Relaxed structures from a DFT study of interstitial Zn near the interface of amorphous HfO2 on amorphous InGaZn4O7

They can include metastable forms and reference structures, such as a clean host or a free molecule. Learned potentials proposed many of the starting structures, and made any amorphous part.

A periodic cell (Ga11Hf40In11O157Zn45), relaxed in r2SCAN:
264
Lattice="11 0 0 0 11 0 0 0 26.5684" pbc="T T T"
O 4.394 8.617 0.051
O 10.929 7.076 0.521
O 2.946 6.435 0.663
O 9.731 9.643 0.836
In 1.389 2.406 0.903
O 6.741 8.943 0.961
Zn 7.318 7.088 1.123
O 6.188 5.519 1.292
O 1.966 9.967 1.285
Zn 5.89 1.841 1.489
O 1.24 4.411 1.467
Zn 2.946 8.338 1.479
O 5.257 10.999 1.47
In 7.937 10.454 1.72
Zn 4.439 5.928 1.993
Zn 0.24 10.385 1.976
Zn 3.401 0.083 2.103
O 10.818 1.435 2.096
Zn 10.138 7.741 2.167
O 7.766 1.44 2.3
O 2.609 1.817 2.503
O 5.332 3.302 2.562
Zn 5.524 9.12 2.609
O 8.896 4.103 2.7
Zn 6.919 4.354 2.716
Ga 9.269 2.332 2.846
O 8.405 7.24 2.758
O 4.264 7.74 2.845
Zn 1.437 5.168 3.206
O 3.418 5.406 3.601
O 0.102 6.552 3.601
O 10.565 9.368 3.638
O 7.011 9.961 3.652
Zn 0.963 1.862 3.78
In 3.705 3.218 3.784
O 4.04 10.527 3.935
In 9.003 5.733 4.147
Zn 5.775 0.309 4.411
O 1.674 3.557 4.428
O 2.25 8.37 4.51
O 9.944 1.882 4.571
O 7.062 4.898 4.622
Ga 3.617 7.003 4.638
Ga 0.455 8.024 4.676
Zn 7.997 8.836 4.818
Zn 10.18 10.947 4.795
O 5.023 2.075 5.042
O 1.312 0.309 5.106
Ga 2.787 10.042 5.149
Zn 6.387 3.368 5.511
O 8.261 7.209 5.688
O 5.096 7.41 5.659
Zn 1.055 4.738 5.92
O 10.056 5.005 5.86
Zn 6.509 6.128 6.145
O 8.879 10.296 6.069
Zn 9.582 3.107 6.152
O 2.429 6.132 6.23
O 6.026 10.85 6.384
O 0.095 7.98 6.469
Ga 1.205 1.395 6.65
O 7.788 2.419 6.734
Zn 4.702 1.328 6.801
Zn 5.354 8.986 6.757
Ga 7.718 0.504 6.927
O 0.496 3.053 6.93
O 5.349 4.505 6.895
O 3.32 9.495 6.869
In 9.488 6.602 7.335
O 2.867 1.135 7.405
Zn 10.323 9.576 7.402
Zn 3.702 5.292 7.5
Zn 2.015 7.697 7.514
O 0.01 0.405 7.663
O 7.648 5.535 7.958
O 6.369 8.345 8.335
In 6.614 3.65 8.428
O 5.24 2.024 8.536
Ga 2.685 10.479 8.459
O 7.731 0.272 8.738
Zn 0.656 3.911 8.73
O 10.721 5.606 8.737
O 9.448 8.404 8.74
O 1.388 9.162 8.737
O 3.469 6.934 8.842
O 2.619 4.165 8.893
Zn 3.325 2.374 9.221
Ga 0.229 0.959 9.424
Zn 4.656 8.364 9.43
Zn 5.775 0.525 9.611
In 6.748 6.457 9.601
O 4.198 10.255 9.598
O 2.033 0.789 9.821
O 10.676 2.63 9.828
In 7.744 9.345 9.777
O 5.342 4.913 10.049
In 10.973 8.965 10.324
Zn 8.288 1.377 10.412
O 7.378 3.135 10.436
In 3.287 5.535 10.449
O 10.116 10.901 10.385
Ga 10.305 5.937 10.472
O 6.064 8.013 10.847
O 8.448 6.14 10.884
O 4.057 2.115 11.065
O 0.58 7.126 11.071
O 6.936 10.992 11.094
Zn 5.571 3.368 11.357
In 3.337 0.011 11.524
O 8.962 8.876 11.501
Zn 8.43 4.287 11.639
O 10.426 4.577 11.743
Zn 10.777 2.646 11.778
O 1.597 9.809 11.924
O 2.282 4.619 12.097
O 3.726 6.887 12.139
Zn 2.088 7.968 12.169
Zn 9.4 10.646 12.233
O 9.094 1.619 12.301
Zn 2.735 2.698 12.405
Zn 8.3 7.395 12.532
Ga 5.185 7.968 12.534
O 4.709 9.752 12.597
Zn 6.383 10.791 12.929
O 1.017 1.845 13.005
Zn 0.598 5.461 13.065
O 5.153 4.015 13.181
O 6.54 7.052 13.425
O 3.71 0.954 13.484
O 8.195 4.128 13.584
Zn 3.514 5.161 13.596
Zn 1.045 10.891 13.678
O 6.545 1.618 13.794
O 1.379 7.153 13.778
Ga 8.269 2.29 13.85
O 9.533 6.694 13.893
O 10.206 10.009 13.88
Zn 6.487 5.107 13.964
Zn 10.735 8.155 14.298
O 7.141 9.606 14.299
O 2.963 3.238 14.415
Zn 4.079 10.281 14.603
Hf 4.81 2.248 14.673
O 10.95 4.302 14.659
O 4.503 8.246 14.772
O 2.168 9.772 14.899
Hf 1.148 2.723 14.996
O 9.295 1.546 15.19
Hf 9.278 5.274 15.325
O 3.11 5.79 15.43
Hf 2.565 7.744 15.406
Hf 8.727 10.355 15.359
Hf 6.496 7.859 15.518
O 7.255 5.909 15.615
O 0.956 0.908 15.661
O 4.766 0.709 16.04
O 5.122 3.785 16.045
O 0.625 7.979 16.148
O 8.454 8.364 16.107
O 8.203 3.786 16.258
O 7.53 0.473 16.564
O 10.217 10.029 16.629
O 1.862 3.329 16.838
Hf 1.284 10.288 16.86
O 5.363 6.551 17.023
O 5.874 9.097 17.032
Hf 3.41 4.655 17.09
O 9.802 6.033 17.129
Hf 8.738 2.079 17.215
O 2.87 8.766 17.205
Hf 6.596 4.718 17.366
Hf 10.065 8.046 17.429
Hf 5.835 0.064 17.668
O 1.951 0.665 18.125
O 10.265 3.513 18.074
Hf 4.452 7.926 18.175
O 10.151 1.038 18.309
O 7.245 2.853 18.338
O 2.969 6.209 18.335
Hf 0.926 2.288 18.512
O 4.883 4.256 18.505
O 0.297 9.384 18.637
O 7.677 5.835 18.767
O 8.733 8.651 18.91
O 7.479 0.26 19.027
O 4.703 9.873 18.981
O 5.087 1.477 19.229
Hf 9.573 5.1 19.174
O 2.305 3.763 19.272
O 0.294 6.819 19.335
Hf 9.354 10.594 19.546
O 5.6 7.392 19.819
Hf 4.18 3.206 20.076
Hf 1.849 5.648 20.081
Hf 7.643 7.614 20.232
Hf 7.202 1.968 20.308
Hf 1.045 8.734 20.343
O 8.638 3.627 20.389
O 0.644 1.969 20.529
O 2.734 7.554 20.645
Hf 4.351 10.949 20.581
O 10.94 4.642 20.74
O 2.396 10.251 20.659
O 8.981 1.105 20.843
O 8.993 6.384 20.921
O 10.877 10.326 21.038
O 5.892 3.404 21.107
O 3.328 1.64 21.211
O 3.597 5.01 21.183
O 8.358 9.487 21.29
O 6.161 0.492 21.446
Hf 10.024 2.715 21.542
Hf 4.672 7.356 21.649
Hf 1.579 0.688 21.871
O 4.725 9.406 21.906
O 10.96 7.954 22.031
O 6.721 7.915 22.117
O 1.406 5.902 22.312
Hf 10.221 5.867 22.442
O 7.819 2.501 22.668
O 5.696 5.866 22.662
Hf 6.657 9.96 22.651
Hf 9.898 9.839 22.813
Hf 6.533 4.076 22.942
O 10.837 1.168 22.951
O 1.793 3.248 22.99
Hf 3.005 4.694 23.13
O 1.462 9.725 23.13
O 10.29 3.892 23.209
O 8.268 5.474 23.404
O 3.562 7.261 23.378
Hf 1.547 7.687 23.437
O 8.293 10.891 23.51
O 4.644 3.463 23.653
O 8.857 8.228 23.747
O 2.344 0.951 23.837
Hf 7.094 7.059 24.081
O 5.737 0.598 24.29
O 10.95 6.717 24.437
Hf 7.625 1.514 24.55
Hf 0.577 2.486 24.462
O 6.146 8.902 24.473
O 10.608 9.794 24.847
Hf 4.033 1.885 24.891
Zn 9.129 4.138 24.888
O 2.442 5.62 24.863
O 7.217 3.588 24.952
Hf 1.842 10.409 25.144
O 9.496 1.957 25.16
O 5.586 6.109 25.248
O 2.067 8.36 25.293
Hf 3.877 7.111 25.489
Hf 9.838 8.032 25.607
O 2.382 2.873 25.661
O 10.937 4.08 25.714
O 3.684 0.022 25.787
O 8.172 6.994 25.902
O 0.727 0.904 26.019
Zn 9.794 0.228 26.051
Hf 5.62 10.156 26.071
O 7.527 0.231 26.234
Zn 5.939 4.388 26.268
O 5.189 2.567 26.356
Hf 1.093 5.582 26.424

A periodic cell (Ga11Hf40In11O157Zn45, charge +1, net moment 1 μB), relaxed in r2SCAN:
264
Lattice="11 0 0 0 11 0 0 0 26.5684" pbc="T T T"
O 4.397 8.623 0.056
O 10.937 7.083 0.522
O 2.947 6.443 0.667
In 1.386 2.411 0.897
O 9.732 9.65 0.862
O 6.743 8.944 0.961
Zn 7.32 7.091 1.117
O 6.19 5.521 1.3
O 1.971 9.97 1.324
O 5.27 0.005 1.476
Zn 5.896 1.852 1.48
O 1.239 4.414 1.47
Zn 2.944 8.34 1.471
In 7.928 10.466 1.711
Zn 4.44 5.943 1.984
Zn 0.239 10.39 1.974
Zn 3.411 0.095 2.093
O 10.824 1.44 2.113
Zn 10.131 7.75 2.153
O 7.774 1.445 2.314
O 2.613 1.829 2.5
O 5.357 3.296 2.59
Zn 5.526 9.127 2.594
O 8.906 4.107 2.716
Zn 6.931 4.367 2.717
O 8.406 7.247 2.763
Ga 9.275 2.337 2.853
O 4.267 7.749 2.852
Zn 1.442 5.179 3.2
O 3.422 5.416 3.603
O 0.105 6.562 3.601
O 10.56 9.383 3.657
O 7.012 9.969 3.652
Zn 0.972 1.875 3.776
In 3.707 3.227 3.771
O 4.037 10.543 3.936
In 9.009 5.745 4.148
Zn 5.773 0.314 4.406
O 1.686 3.564 4.434
O 2.249 8.38 4.521
O 9.949 1.89 4.581
O 7.07 4.906 4.632
Ga 3.624 7.021 4.627
Ga 0.455 8.034 4.675
Zn 8.002 8.844 4.808
Zn 10.185 10.959 4.804
O 5.015 2.082 5.045
O 1.315 0.325 5.106
Ga 2.787 10.055 5.146
Zn 6.376 3.377 5.499
O 8.262 7.223 5.689
O 5.09 7.415 5.673
Zn 1.054 4.747 5.922
O 10.056 5.014 5.861
Zn 6.51 6.138 6.144
O 8.876 10.312 6.071
Zn 9.577 3.119 6.152
O 2.42 6.14 6.235
O 6.028 10.859 6.38
O 0.087 7.991 6.465
Ga 1.203 1.408 6.65
O 7.783 2.429 6.729
Zn 4.699 1.328 6.798
Zn 5.353 8.996 6.762
Ga 7.714 0.514 6.93
O 0.494 3.063 6.927
O 5.342 4.511 6.888
O 3.323 9.515 6.865
In 9.483 6.615 7.335
O 2.865 1.151 7.402
Zn 10.32 9.585 7.406
Zn 3.704 5.31 7.5
Zn 2.011 7.704 7.513
O 0.007 0.416 7.655
O 7.636 5.548 7.955
O 6.366 8.358 8.338
In 6.597 3.668 8.427
O 5.242 2.031 8.526
Ga 2.681 10.489 8.456
O 7.729 0.283 8.737
Zn 0.655 3.919 8.732
O 10.713 5.61 8.726
O 9.441 8.409 8.734
O 1.38 9.172 8.722
O 3.472 6.945 8.839
O 2.618 4.176 8.887
Zn 3.321 2.384 9.216
Ga 0.224 0.965 9.42
Zn 4.656 8.374 9.445
Zn 5.763 0.545 9.624
In 6.749 6.471 9.607
O 4.193 10.264 9.59
O 2.028 0.796 9.813
O 10.675 2.636 9.819
In 7.743 9.358 9.78
O 5.343 4.92 10.03
In 10.977 8.973 10.325
Zn 8.28 1.385 10.413
O 7.375 3.146 10.419
In 3.287 5.544 10.447
O 10.11 10.902 10.371
Ga 10.305 5.946 10.465
O 8.45 6.146 10.874
O 6.065 8.02 10.851
O 4.066 2.115 11.047
O 0.588 7.131 11.047
O 6.929 10.997 11.088
Zn 5.573 3.376 11.355
In 3.328 0.013 11.522
O 8.963 8.88 11.492
Zn 8.432 4.294 11.634
O 10.43 4.582 11.728
Zn 10.779 2.652 11.774
O 1.589 9.808 11.904
O 2.289 4.617 12.082
O 3.725 6.899 12.114
Zn 2.087 7.972 12.167
Zn 9.407 10.652 12.229
O 9.092 1.624 12.286
Zn 2.743 2.696 12.399
Zn 8.303 7.404 12.533
Ga 5.18 7.972 12.552
O 4.707 9.758 12.58
Zn 6.379 10.795 12.927
O 1.02 1.845 12.987
Zn 0.592 5.459 13.064
O 5.15 4.022 13.166
O 6.547 7.046 13.414
O 3.709 0.959 13.466
O 8.192 4.127 13.568
Zn 3.506 5.153 13.597
Zn 1.041 10.896 13.681
O 6.544 1.624 13.778
Ga 8.27 2.291 13.845
O 1.383 7.146 13.766
O 9.541 6.689 13.879
O 10.208 10.005 13.867
Zn 6.486 5.104 13.963
Zn 10.74 8.152 14.297
O 7.148 9.603 14.28
O 2.964 3.236 14.403
O 10.947 4.295 14.643
Zn 4.078 10.282 14.594
Hf 4.811 2.248 14.669
O 4.511 8.238 14.736
O 2.173 9.762 14.879
Hf 1.15 2.721 14.99
O 9.299 1.541 15.175
Hf 9.281 5.274 15.321
O 3.111 5.785 15.425
Hf 2.57 7.739 15.397
Hf 8.73 10.351 15.352
Hf 6.501 7.855 15.511
O 0.965 0.898 15.636
O 7.26 5.907 15.607
O 4.766 0.705 16.024
O 5.124 3.785 16.032
O 0.631 7.971 16.137
O 8.458 8.361 16.097
O 8.205 3.78 16.242
O 7.531 0.472 16.552
O 10.226 10.024 16.615
O 1.86 3.325 16.827
Hf 1.292 10.284 16.851
O 5.367 6.554 17.011
O 5.871 9.099 17.016
Hf 3.408 4.654 17.092
O 9.806 6.03 17.122
Hf 8.74 2.076 17.206
O 2.88 8.767 17.187
Hf 6.598 4.715 17.358
Hf 10.071 8.044 17.422
Hf 5.837 0.064 17.659
O 1.952 0.667 18.11
O 10.266 3.511 18.065
Hf 4.457 7.925 18.168
O 10.153 1.034 18.298
O 7.248 2.854 18.327
O 2.972 6.214 18.328
Hf 0.926 2.287 18.507
O 4.887 4.254 18.495
O 0.306 9.382 18.625
O 7.68 5.834 18.757
O 8.739 8.649 18.903
O 7.481 0.259 19.016
O 4.709 9.872 18.974
O 5.091 1.477 19.223
Hf 9.575 5.096 19.168
O 2.31 3.767 19.257
O 0.297 6.819 19.33
Hf 9.356 10.594 19.538
O 5.602 7.388 19.813
Hf 4.182 3.206 20.07
Hf 1.851 5.649 20.077
Hf 7.647 7.608 20.22
Hf 7.203 1.967 20.297
Hf 1.047 8.734 20.336
O 8.64 3.625 20.381
O 0.645 1.97 20.524
O 2.734 7.553 20.644
Hf 4.355 10.948 20.575
O 10.942 4.641 20.735
O 2.399 10.251 20.657
O 8.981 1.104 20.837
O 8.995 6.379 20.915
O 10.878 10.325 21.029
O 5.894 3.403 21.103
O 3.33 1.641 21.202
O 3.598 5.008 21.179
O 8.361 9.484 21.284
O 6.165 0.49 21.443
Hf 10.023 2.714 21.537
Hf 4.674 7.354 21.643
Hf 1.582 0.691 21.864
O 4.732 9.402 21.898
O 10.962 7.953 22.027
O 6.727 7.907 22.109
O 1.407 5.902 22.312
Hf 10.224 5.866 22.434
Hf 6.667 9.95 22.634
O 7.825 2.502 22.664
O 5.692 5.866 22.671
Hf 9.905 9.839 22.806
O 10.839 1.166 22.949
Hf 6.53 4.075 22.937
O 1.794 3.248 22.988
Hf 3.007 4.695 23.127
O 1.447 9.73 23.127
O 10.293 3.891 23.206
O 8.268 5.472 23.404
O 3.564 7.266 23.375
Hf 1.549 7.69 23.432
O 8.294 10.886 23.505
O 4.644 3.463 23.654
O 8.862 8.225 23.742
O 2.351 0.952 23.834
Hf 7.097 7.058 24.076
O 5.734 0.615 24.312
O 10.958 6.716 24.439
Hf 7.632 1.515 24.534
Hf 0.574 2.491 24.457
O 6.148 8.907 24.467
Hf 4.034 1.891 24.897
O 7.21 3.584 24.949
Zn 9.124 4.14 24.881
O 2.449 5.623 24.866
O 10.604 9.797 24.854
Hf 1.839 10.417 25.133
O 9.497 1.96 25.159
O 5.59 6.121 25.257
O 2.072 8.37 25.288
Hf 3.879 7.12 25.484
Hf 9.843 8.028 25.597
O 2.373 2.879 25.659
O 10.932 4.084 25.717
O 3.678 0.028 25.801
O 8.176 6.997 25.903
Zn 9.787 0.227 26.043
O 0.725 0.902 26.028
Hf 5.621 10.161 26.062
O 7.534 0.234 26.235
Zn 5.936 4.399 26.258
O 5.168 2.59 26.376
Hf 1.092 5.583 26.416

A periodic cell (Ga11Hf40In11O157Zn45, charge +2), relaxed in r2SCAN:
264
Lattice="11 0 0 0 11 0 0 0 26.5684" pbc="T T T"
O 4.395 8.624 0.063
O 10.941 7.083 0.526
O 2.945 6.446 0.673
In 1.38 2.41 0.893
O 9.728 9.649 0.891
O 6.744 8.938 0.962
Zn 7.317 7.087 1.111
O 6.187 5.517 1.312
O 1.971 9.969 1.367
O 5.279 0.005 1.486
Zn 5.899 1.856 1.476
O 1.236 4.411 1.476
Zn 2.935 8.337 1.461
In 7.917 10.47 1.708
Zn 4.436 5.957 1.978
Zn 0.234 10.391 1.977
Zn 3.416 0.101 2.088
O 10.827 1.44 2.133
Zn 10.12 7.752 2.14
O 7.778 1.443 2.33
O 2.614 1.836 2.5
O 5.383 3.278 2.628
Zn 5.524 9.127 2.578
O 8.912 4.105 2.734
Zn 6.939 4.374 2.722
O 8.404 7.247 2.771
Ga 9.278 2.335 2.862
O 4.262 7.757 2.862
Zn 1.445 5.185 3.195
O 3.423 5.421 3.607
O 0.106 6.565 3.606
O 10.553 9.391 3.679
O 7.007 9.968 3.655
Zn 0.979 1.881 3.776
In 3.706 3.231 3.76
O 4.027 10.555 3.942
In 9.011 5.75 4.152
Zn 5.764 0.31 4.402
O 1.694 3.566 4.442
O 2.244 8.383 4.539
O 9.952 1.892 4.594
O 7.076 4.905 4.645
Ga 3.627 7.032 4.621
Ga 0.448 8.036 4.678
Zn 8.005 8.845 4.802
Zn 10.186 10.965 4.817
O 1.315 0.333 5.111
O 5 2.081 5.054
Ga 2.783 10.061 5.148
Zn 6.358 3.377 5.489
O 8.258 7.228 5.692
O 5.079 7.413 5.689
Zn 1.05 4.749 5.926
O 10.051 5.016 5.864
Zn 6.506 6.14 6.145
O 8.869 10.321 6.075
Zn 9.568 3.124 6.154
O 2.407 6.139 6.246
O 6.025 10.86 6.377
O 0.074 7.993 6.466
Ga 1.196 1.413 6.654
O 7.774 2.431 6.724
Zn 4.691 1.319 6.8
Zn 5.346 8.999 6.771
Ga 7.706 0.517 6.936
O 0.487 3.066 6.928
O 5.332 4.511 6.884
O 3.324 9.53 6.865
In 9.475 6.62 7.338
O 2.857 1.16 7.405
Zn 10.315 9.588 7.414
Zn 3.702 5.321 7.502
Zn 2.002 7.703 7.516
O -0.001 0.42 7.652
O 7.62 5.552 7.956
O 6.359 8.363 8.344
In 6.576 3.678 8.429
O 5.24 2.032 8.518
Ga 2.673 10.492 8.456
O 7.723 0.286 8.738
Zn 0.651 3.921 8.737
O 10.7 5.607 8.719
O 9.429 8.408 8.73
O 1.367 9.176 8.708
O 3.471 6.949 8.839
O 2.614 4.179 8.884
Zn 3.314 2.386 9.215
Ga 0.216 0.964 9.421
Zn 4.651 8.376 9.465
Zn 5.747 0.561 9.642
In 6.747 6.478 9.614
O 4.186 10.267 9.586
O 2.02 0.795 9.809
O 10.671 2.636 9.814
In 7.735 9.365 9.785
O 5.341 4.92 10.014
In 10.974 8.974 10.329
Zn 8.272 1.384 10.416
O 7.369 3.148 10.403
In 3.283 5.546 10.447
O 10.1 10.897 10.361
Ga 10.301 5.946 10.461
O 8.448 6.143 10.866
O 6.066 8.02 10.856
O 4.073 2.107 11.032
O 0.592 7.128 11.024
O 6.92 10.997 11.085
Zn 5.572 3.377 11.355
In 3.317 0.008 11.524
O 8.961 8.878 11.485
Zn 8.43 4.292 11.631
O 10.43 4.58 11.716
Zn 10.778 2.652 11.775
O 1.578 9.801 11.885
O 2.293 4.609 12.071
O 3.722 6.907 12.087
Zn 2.082 7.97 12.166
Zn 9.409 10.65 12.23
O 9.088 1.622 12.276
Zn 2.749 2.687 12.398
Zn 8.301 7.406 12.538
Ga 5.172 7.97 12.574
O 4.704 9.759 12.567
Zn 6.373 10.792 12.93
O 1.022 1.837 12.974
Zn 0.58 5.453 13.067
O 5.145 4.022 13.154
O 6.55 7.034 13.407
O 3.706 0.958 13.452
O 8.186 4.119 13.555
Zn 3.496 5.138 13.6
Zn 1.033 10.893 13.687
O 6.54 1.623 13.767
Ga 8.268 2.285 13.845
O 1.384 7.133 13.755
O 9.548 6.677 13.867
O 10.207 9.993 13.858
Zn 6.483 5.094 13.964
Zn 10.74 8.142 14.3
O 7.154 9.593 14.266
O 2.962 3.228 14.397
O 10.941 4.282 14.632
Zn 4.074 10.278 14.59
Hf 4.81 2.243 14.668
O 4.515 8.224 14.703
O 2.173 9.748 14.862
Hf 1.149 2.713 14.988
O 9.301 1.529 15.166
Hf 9.28 5.268 15.321
Hf 8.732 10.341 15.35
O 3.11 5.776 15.421
Hf 2.571 7.73 15.39
Hf 6.504 7.846 15.509
O 0.971 0.884 15.621
O 7.262 5.898 15.602
O 4.763 0.694 16.012
O 5.124 3.78 16.023
O 0.635 7.953 16.13
O 8.46 8.35 16.091
O 8.205 3.769 16.229
O 7.531 0.463 16.545
O 10.233 10.01 16.604
O 1.856 3.317 16.82
Hf 1.298 10.276 16.848
O 5.367 6.551 17.002
O 5.867 9.094 17.003
Hf 3.403 4.648 17.095
O 9.807 6.021 17.118
Hf 8.739 2.068 17.201
O 2.887 8.764 17.172
Hf 6.598 4.706 17.354
Hf 10.077 8.034 17.421
Hf 5.836 0.057 17.655
O 1.951 0.663 18.103
O 10.264 3.501 18.06
Hf 4.458 7.919 18.163
O 10.152 1.024 18.291
O 7.248 2.848 18.32
O 2.972 6.212 18.324
Hf 0.923 2.281 18.506
O 4.887 4.246 18.489
O 0.316 9.373 18.617
O 7.68 5.828 18.752
O 8.743 8.642 18.9
O 7.478 0.252 19.011
O 4.71 9.866 18.969
O 5.092 1.471 19.221
O 2.311 3.765 19.249
Hf 9.575 5.087 19.166
O 0.294 6.812 19.326
Hf 9.354 10.588 19.535
O 5.6 7.379 19.809
Hf 4.181 3.2 20.067
Hf 1.849 5.645 20.075
Hf 7.647 7.596 20.211
Hf 7.2 1.961 20.292
Hf 1.046 8.73 20.333
O 8.638 3.616 20.377
O 0.642 1.964 20.522
O 2.73 7.547 20.646
Hf 4.355 10.942 20.572
O 10.941 4.635 20.735
O 2.399 10.245 20.66
O 8.977 1.096 20.835
O 8.993 6.369 20.913
O 10.875 10.319 21.024
O 5.893 3.397 21.101
O 3.329 1.636 21.198
O 3.596 5.002 21.179
O 8.361 9.475 21.283
O 6.165 0.484 21.446
Hf 10.018 2.707 21.536
Hf 4.673 7.344 21.64
Hf 1.581 0.69 21.861
O 4.737 9.392 21.89
O 10.96 7.947 22.028
O 6.729 7.89 22.105
O 1.405 5.897 22.314
Hf 10.223 5.859 22.429
Hf 6.674 9.934 22.619
O 7.827 2.499 22.665
O 5.682 5.859 22.686
Hf 9.907 9.834 22.803
Hf 6.524 4.067 22.936
O 10.837 1.159 22.951
O 1.79 3.243 22.988
Hf 3.003 4.688 23.126
O 1.432 9.73 23.127
O 10.29 3.885 23.208
O 8.264 5.465 23.406
O 3.563 7.271 23.375
Hf 1.549 7.687 23.429
O 8.29 10.874 23.505
O 4.638 3.457 23.659
O 8.863 8.216 23.741
O 2.354 0.95 23.836
Hf 7.095 7.051 24.075
O 5.727 0.629 24.34
O 10.962 6.708 24.444
Hf 7.635 1.51 24.522
Hf 0.565 2.492 24.455
O 6.145 8.907 24.465
Hf 4.028 1.892 24.909
Zn 9.115 4.137 24.88
O 2.454 5.623 24.869
O 10.597 9.794 24.864
O 7.199 3.574 24.952
Hf 1.831 10.419 25.125
O 9.494 1.958 25.161
O 5.591 6.127 25.271
O 2.071 8.374 25.288
Hf 3.877 7.124 25.48
Hf 9.845 8.016 25.588
O 2.359 2.882 25.66
O 10.923 4.083 25.723
O 3.668 0.028 25.818
O 8.177 6.989 25.906
Zn 9.778 0.22 26.039
O 0.718 0.896 26.04
Hf 5.618 10.16 26.055
O 7.537 0.232 26.24
Zn 5.926 4.402 26.253
O 5.138 2.61 26.404
Hf 1.09 5.578 26.411
